Ba₂Ni₂O₅ (space group Fdd2, no. 43)
functional: PBEsol
ΔE_f: -1.74 eV/atom

MgAuGa (space group P6̄2m, no. 189)
functional: r2SCAN
ΔE_f: -0.45 eV/atom

GdPd₃Te₄ (space group Pm3̄n, no. 223)
functional: r2SCAN
ΔE_f: -0.66 eV/atom

NaAgO₂ (space group Cmcm, no. 63)
functional: r2SCAN
ΔE_f: -0.74 eV/atom

β-Ag2Te (space group P21/c)
functional: PBEsol
ΔE_f: -0.04 eV/atom
expt.: formation enthalpy -36 kJ/mol, or -0.124 eV/atom (monoclinic, 298 K)

Ba₃La₂Al₂O₇(O₂)₂ (space group I4mm, no. 107)
functional: r2SCAN
ΔE_f: -2.89 eV/atom

BiCdWO₄(AsO₄) (space group I4̄, no. 82)
functional: HSE06
ΔE_f: -1.56 eV/atom

BaIr₂Ge₂ (space group I4/mmm, no. 139)
functional: r2SCAN
ΔE_f: -0.70 eV/atom

Er₅Si₂Sb₂ (space group Cmce, no. 64)
functional: LDA
ΔE_f: -0.97 eV/atom

K₂CoO₃ (space group Cmce, no. 64)
functional: r2SCAN+U
ΔE_f: -1.43 eV/atom

ordered Mg₀.₅Hg₀.₅O (space group R3̄m, no. 166)
functional: HSE06
ΔE_f: -1.52 eV/atom

KNi2F6 (space group Fm-3m)
functional: r2SCAN+U
ΔE_f: -2.29 eV/atom